At the LAK level, La_Hf in an amorphous HfO2/amorphous SiO2 stack between TiN(001) electrodes with 1.7 excess O per nm² (5.9 Å from the electrode's outer plane at interface 1 (with the amorphous HfO2), in the amorphous HfO2, at a site bonded to 7 O, 8.6×10¹³ per cm²) (remark: one site in one model; includes another atom's leaving its site; includes a wider rearrangement of the stack; not checked against measurements) shows an energy of formation with respect to double hexagonal close-packed lanthanum and hexagonal close-packed hafnium, with the Fermi level set by the electrode of -1.29 eV.
At the GGA-PBEsol level, Al on Ta's site in a stack of amorphous Ta2O5 between TiN(001) electrodes with 5.2 more O per nm² (interface 1, 2.8 Å from the electrode's outermost plane, site bonded to 1 N and 6 O, 8.6×10¹³ /cm²) (remark: one site in one model; includes a wider rearrangement of the stack; not checked against measurements) shows a formation energy at the electrode's Fermi level (against fcc Al and bcc Ta) of 1.16 eV.